Simulation summary

Formula & Space group & System & Method & Result \\
\hline
HgCd5S3Se3 & Cm & - & HSE06 hybrid DFT & calculated width of the largest electronic gap close to E_F 1.422 eV; calculated occupied-unoccupied gap 1.422 eV \\
Sr2Ag2Ga & C2/c & (100) surface, 20.0 Å film & r²SCAN+SOC & E_vac − E_F 2.35 eV \\
Heusler HfPd2Al & Fm-3m & - & AM05 & D(E) averaged from about 0.2 eV below to about 0.2 eV above E_F 0.589 states/eV per atom; Fermi velocity averaged over the Fermi surface 4.706 10⁵ m/s \\
wolframite-type NbScO4 & - & (010) surface plane, 11.3 Å slab & GGA-PBEsol & E_vac − E_CBM 3.45 eV \\
Sc6SbSe5 & C2/m & (010) surface plane, 17.4 Å slab & GGA-PBEsol & D(E) averaged from about 0.2 eV below to about 0.2 eV above E_F 0.538 states/eV per atom \\
HfAu5 & C2/m & (100) surface, 4.4 Å film & r2SCAN meta-GGA & surface energy 1.05 J m-2 \\
Y2PdAu3Al4 intermetallic & P-4m2 & Pt at the Pd position (Pt_Pd), 1-in-4 replacement & GGA-PBEsol & D(E) averaged from about 0.4 eV below to about 0.4 eV above E_F 0.481 states/eV per atom \\
Y2ScN3 (yttrium scandium nitride) & P-3m1 & - & PET-MAD-S 1.6 (machine-learned potential) & bulk modulus B_0 156 GPa \\